crystal & symmetry & functional & E_f [eV per atom] \\
\hline
γ''-FeN & - & DFT-PBEsol & -0.28 \\
Ti4TaRe & C2/m & DFT-r2SCAN & -0.18 \\
Ag2GaBSe4 & I-4 & r2SCAN+rVV10 & -0.32 \\
YNi2In & Pmma & r2SCAN+rVV10 & -0.47 \\
Na6Ca3U2O12 & C2 & DFT-r2SCAN & -2.78 \\
V5Al2C3 & R-3m & DFT-r2SCAN & -0.60 \\
Zr4Co4Si7 & I4/mmm & DFT-r2SCAN & -0.77 \\
La3BiO6 & R-3 & DFT-r2SCAN & -3.05 \\
CaSn3Te4 & P4/mmm & r2SCAN+rVV10 & -0.68 \\
ZrTiC & R3m & DFT-r2SCAN & -0.69 \\
MgMnN2 & Pnma & DFT-r2SCAN & -0.64 \\
Sr4Hf3O10 & I4/mmm & DFT-r2SCAN & -3.54 \\